Task: estimate the r²SCAN result for tetragonal HfCoRh4Zn2 [P4/mmm].
Answer: mean atoms-in-molecules (AIM) charge on Hf 1.74 e, mean atoms-in-molecules (AIM) charge on Co 0.49 e, mean atoms-in-molecules (AIM) charge on Rh -0.73 e and mean atoms-in-molecules (AIM) charge on Zn 0.33 e

Q: What does r²SCAN give for tetragonal Ni12Sn3Te [P4/mmm]?
A: The mean atoms-in-molecules (AIM) charge on Ni is -0.15 e, the mean atoms-in-molecules (AIM) charge on Sn is 0.57 e and the mean atoms-in-molecules (AIM) charge on Te is 0.04 e.

Q: What does r²SCAN give for monoclinic Ba2BiPdO6 [C2/m]?
A: The mean atoms-in-molecules (AIM) charge on Ba is 1.60 e, the mean atoms-in-molecules (AIM) charge on Bi is 2.51 e, the mean atoms-in-molecules (AIM) charge on Pd is 1.10 e and the mean atoms-in-molecules (AIM) charge on O is -1.13 e.

Task: estimate the r²SCAN result for AgMnO4 [P21/c].
Answer: mean atoms-in-molecules (AIM) charge on Ag 0.99 e, mean atoms-in-molecules (AIM) charge on Mn 2.06 e and mean atoms-in-molecules (AIM) charge on O -0.76 e